[r2SCAN meta-GGA] Pd4AgAl (P4/mmm): ε″ (interband, 0.5 eV) = 41, ε″ (interband, 0.75 eV) = 30, ε″ (interband, 1 eV) = 23, ε″ (interband, 1.25 eV) = 18, ε″ (interband, 1.5 eV) = 15, ε″ (interband, 2 eV) = 14
[r2SCAN meta-GGA] ScHf2B6 (P6/mmm): ε″ (interband, 3 eV) = 15, ε″ (interband, 5 eV) = 7.0